formula	space group	case	method	remark	result
TiSi	Cmmm	+1.5% biaxial strain in the (001) plane	LDA	doubtful	energy relative to the unstrained cell 3.684 meV/atom
TiNbSiGe	Pmmm	-	PBEsol	-	density of states within about 0.2 eV of the Fermi level 0.555 states/eV per atom